DFT results

With r2SCAN+rVV10, we obtain for CsNiI3 (Pm-3m) a total magnetic moment per atom of 0.0 Bohr magnetons per atom.

With r2SCAN+U, we obtain for iron titanium trioxide (P-1) a total magnetic moment per atom of 0.0 Bohr magnetons per atom.

Calculations on FeIr(BO3)2 (R-3) with r2SCAN+U yield a formation enthalpy of -1.9 eV/atom.

With HSE06, we obtain for beryllium difluoride (P6_3/mmc) a computed minimum direct band gap of 10.05 eV.